BaCuO2 [P3121] by r²SCAN+U → incompressibility 88 GPa; vs expt.: BaCuO2 (Im-3m): bulk modulus = 114 GPa